First-principles data

With DFT-HSE06, we obtain for Sb2Te2S [R-3m] a calculated minimum direct band gap of 0.50 eV and a bandgap calculated with spin–orbit coupling (SOC) of 0.20 eV.